Computed values

Fe3ScTi2 (P4/mmm) / GGA-PBEsol / computed band gap 0.00 eV
AlCaCl4F2In (C2) / r²SCAN+rVV10 / computed band gap 4.60 eV